- GeSi3 [R3m], (0001)-plane biaxial strain: +2%: GW (G₀W₀@PBE) calculated band-gap energy 0.88 eV
- YAlBN3 [P3m1], at the lattice parameters of InAlBN3: HSEsol calculated band-gap energy 2.79 eV